Calculated properties

* AlB5N6 [P-6m2, No. 187]: r2SCAN+D3(BJ) (remark: doubtful: it includes the strain energy of another functional's geometry) formation energy -0.83 eV per atom
* ScIn3N4 [Pm-3m, No. 221]: PBE (remark: without LO-TO splitting) highest zone-center phonon frequency 471 cm⁻¹
* Fe3CoNi8 [P2/m, No. 10]: PBE lowest optical phonon at the zone centre (negative if imaginary) 113.7 cm⁻¹
* stannite Cu2HgSiTe4: MACE-MPA-0 (machine-learned potential) volume 29.1 Å³ per atom
* W2MoSi6 [Fmmm, No. 69]: PBE longest distance from Si to its first shell of neighbours 2.648 Å
* ScVTe10, two-dimensional crystal, strained -1.6% along both in-plane axes: PET-OMat-S (machine-learned potential) energy relative to the unstrained cell 4.224 meV/atom, mean in-plane stress, positive in tension -0.978 N/m
* InSe, two-dimensional crystal, +2.4% in-plane uniaxial strain perpendicular to the shortest lattice vector, other dimensions fixed: PET-OMAD-S (machine-learned potential) energy relative to the unstrained cell 3.064 meV/atom, uniaxial stress, positive in tension 1.155 N/m
* Sn2V4C3Ge3 [P3m1, No. 156]: rev-vdW-DF2 volume 16.7 Å³ per atom
* 3R-MoSSe [R3m], at 4 GPa: PBE+D3(BJ) change in volume -5.864 %
* Ba2LaTaO6 [R-3, No. 148], -1% biaxial strain parallel to (0001): PET-OMat-S (machine-learned potential) energy relative to the unstrained cell 2.055 meV/atom, mean in-plane stress, positive in tension -1.980 GPa
* ZrMoSn2S4Se4 [P3m1]: LDA computed band gap 0.00 eV
* ZrGeO4 [I41/a, No. 88], +1.2% biaxial strain parallel to (110): PBE+rVV10L computed band gap 3.88 eV
* KCO2 [Pbam, No. 55], +1.5% [010]/[001] shear strain: HSE06 computed smallest direct gap 4.471 eV
* elpasolite Cs2LiYCl6 [Fm-3m, No. 225], -1% uniaxial deformation along [110]: r²SCAN lowest optical phonon at the zone centre (negative if imaginary) 48.04 cm⁻¹, mean electronic relative permittivity 2.817, long-wavelength refractive index (mean over directions) 1.678 [experiment: unstrained Cs2LiYCl6 (Fm-3m): refractive index = 1.81 (at 305 nm)]
* Co2PtSi6 [P-3m1, No. 164]: PBEsol formation energy -0.56 eV per atom
* TaTiSi2 [P21/m, No. 11]: LDA density of states within about 0.2 eV of the Fermi level 0.539 states/eV per atom
* Cd2SeTe [R3m, No. 160]: SevenNet-0 (machine-learned potential) shear modulus (Hill average) 9.49 GPa, Young's modulus (Hill average) 26.17 GPa, energy relative to the P3m1 structure -0.11 meV/atom, Poisson's ratio (Hill average) 0.379, longitudinal speed of sound in a polycrystal 2.998 km/s, transverse speed of sound in a polycrystal 1.325 km/s
* TiS3 [P21/m, No. 11], -0.75% biaxial strain parallel to (001): PET-MAD-S 1.6+D3(BJ) (machine-learned potential) energy relative to the unstrained cell 0.952 meV/atom, mean in-plane stress, positive in tension -1.124 GPa
* FeCoB2 [P21/m, No. 11], uniaxial ε_[010] = +1.5%, ε_⊥ = 0: PBE mean distance to the nearest neighbour 1.967 Å, shortest distance from B to its first shell of neighbours 1.826 Å, longest distance from B to its first shell of neighbours 1.835 Å
* Pb2TiSnO6 [Pmm2, No. 25]: PBE hole mass (harmonic mean over directions) 0.554 m_e
* HfMoN2 [P-3m1], +3% biaxial strain in the (0001) plane: PBE volume 11.5 Å³ per atom
* Mo3Ru3Al5 [Cm, No. 8], -1.2% biaxial strain parallel to (001): PBEsol lattice constant a 8.693 Å, lattice constant b 3.818 Å, lattice constant c 9.873 Å, density 7.644 g/cm³, mean distance to the nearest neighbour 2.589 Å, shortest distance from Ru to its first shell of neighbours 2.486 Å
* PbSnF2Br2 [P4mm, No. 99]: PBE hole mass (harmonic mean over directions) 1.387 m_e
* KAg4In6 [P-6m2, No. 187]: LDA lowest optical phonon at the zone centre (negative if imaginary) 37.63 cm⁻¹
* SnSi7 [Amm2, No. 38]: PET-OMat-S (machine-learned potential) shear modulus (Hill average) 50.04 GPa, Young's modulus (Hill average) 123.5 GPa, Poisson's ratio (Hill average) 0.234, Vickers hardness (empirical estimate) 7.556 GPa, longitudinal speed of sound in a polycrystal 6.972 km/s, transverse speed of sound in a polycrystal 4.109 km/s
* NaLi2CuZrSe4 [P-42m]: PET-OMat-S (machine-learned potential) elastic constant C44 6.12 GPa
* CoNi2Cu [C2/m]: PBEsol density of states within about 0.2 eV of the Fermi level 1.067 states/eV per atom, mean Fermi velocity 2.586 10⁵ m/s, spin polarisation near the Fermi level -67.75 %, largest spin moment on one atom 1.658 μB
* Hg2SSe [P-4m2, No. 115], +1% biaxial strain parallel to (001): MACE-MPA-0 (machine-learned potential) energy relative to the unstrained cell 0.587 meV/atom, mean in-plane stress, positive in tension 0.320 GPa
* GeSi2C2Sn [P3m1, No. 156]: PBE density of states within about 0.2 eV of the Fermi level 0.298 states/eV per atom
* InGa4AsSb4 [R3m, No. 160], -0.5% biaxial strain parallel to (11-20): PET-MAD-S 1.6 (machine-learned potential) energy relative to the unstrained cell 0.495 meV/atom, mean in-plane stress, positive in tension -0.539 GPa
* SiGe [P63/mmc, No. 194]: optB88-vdW (remark: doubtful: it includes the strain energy of another functional's geometry) energy relative to the C2/m structure 372.1 meV/atom
* As2Si3O9 [P63/m, No. 176]: MACE-MPA-0+D3(BJ) (machine-learned potential) volume 13.8 Å³ per atom